Simulation summary

crystal & space group & system & method & result \\
\hline
Zr$_2$Ti$_3$RuN$_6$ & C2/m & (010) facet, 4.6 Å thin film & r2SCAN+D3(BJ) & density of states within about 0.2 eV of the Fermi level 0.732 states/eV per atom \\
Pt$_2$Pd$_5$ & C2/m & - & BEEF-vdW & density of states within about 0.2 eV of the Fermi level 1.990 states/eV per atom \\
GdNiO$_3$ & Pnma & (100) facet, 10.9 Å thin film & PBEsol & density of states within about 0.2 eV of the Fermi level 0.311 states/eV per atom; spin polarisation near the Fermi level -29.04 %; largest spin moment on one atom 6.856 μB \\
HfNiSi3 & Cmmm & - & HSE06 & density of states within about 0.2 eV of the Fermi level 0.160 states/eV per atom \\
IrNi$_2$ & I4/mmm & (001) facet, 20.6 Å thin film & PBEsol & density of states within about 0.2 eV of the Fermi level 1.764 states/eV per atom \\
Mo$_2$Ru$_4$CuAl & R$\bar{3}$m & (11$\bar{2}$0) facet, 4.3 Å thin film & r2SCAN & density of states within about 0.2 eV of the Fermi level 0.895 states/eV per atom \\
SrLa2 & P-3m1 & (10-11) surface, 9.3 Å film & HSE06 & density of states within about 0.2 eV of the Fermi level 1.300 states/eV per atom \\
HfTa$_2$Nb$_2$ & R$\bar{3}$m & (0001) facet, 9.5 Å thin film & r2SCAN & density of states within about 0.2 eV of the Fermi level 1.328 states/eV per atom \\
BaSr$_2$Pd & Cmcm & - & WC & density of states within about 0.2 eV of the Fermi level 0.605 states/eV per atom \\
Hf$_4$NbS$_{10}$ & C2/m & two-dimensional (2D) nanosheet, 2L & HSE12s & density of states within about 0.2 eV of the Fermi level 0.176 states/eV per atom \\
NbWGe$_4$ & C2/m & (110) facet, 9.3 Å thin film & LDA & density of states within about 0.2 eV of the Fermi level 0.548 states/eV per atom \\
Pd$_3$AuSn & C2/c & (001) facet, 9.2 Å thin film & OFR2 & density of states within about 0.2 eV of the Fermi level 0.483 states/eV per atom \\
ScCo2ZnGe2 & P-3m1 & (11-20) surface, 4.0 Å film & HSE06 & density of states within about 0.2 eV of the Fermi level 0.487 states/eV per atom \\
ZrNb$_3$C$_3$ & R3m & (11$\bar{2}$0) facet, 6.3 Å thin film & PBEsol & density of states within about 0.2 eV of the Fermi level 0.778 states/eV per atom \\
HfZrCoAs & - & (100)-oriented film, around 10 Å in thickness, indices relative to the ordered structure's axes & HSE06 & density of states within about 0.2 eV of the Fermi level 0.517 states/eV per atom \\
Sc$_2$Si$_3$ & Fdd2 & - & HSE06 & density of states within about 0.2 eV of the Fermi level 0.303 states/eV per atom \\